Simulation summary

TlScBr₂F₂ [No. 123] | r2SCAN | theoretical band gap 3.67 eV
CsNb₂O₅(OH) [No. 9] | r2SCAN | formation energy from the elements -2.57 eV per atom
Zn₃WN₄ [No. 186] | r2SCAN | volume per atom 12.2 A^3/atom
SrTlIn₂ [No. 123] | r2SCAN+rVV10 | hyperbolic window width ΔE 0.00 eV | CIELAB chroma C*_ab 2 | lightness in CIE L*a*b* colour space 92 | red–green coordinate a* -1 | b* (yellowness/blueness) 2 | lowest plasma energy E_p over electric-field directions 7.29 eV